RuAl(110) (clean surface), surface Ru atom (bonded to 6 Al and 4 Ru, and to Ta and Cl of the adsorbate; 0.1 Å above the adsorbate-free surface's top heavy atom; one of 2 alike) beside reacted TaCl5 (split into Cl4Ta (on Al and Ru) and Cl (on Al and Ru)), 1.00 nm⁻² coverage by r2SCAN+rVV10 (remark: other products may be lower) → length of the shortest ruthenium–aluminum bond 2.59 Å, longest Ru–Al bond length 2.69 Å, minimum bond distance r$_{min}$(Ru–Ru) 2.81 Å, longest Ru–Ru bond 3.07 Å, length of the Ru-Ta bond to the adsorbed species 2.49 Å, length of the Ru-Cl bond to the adsorbed species 2.50 Å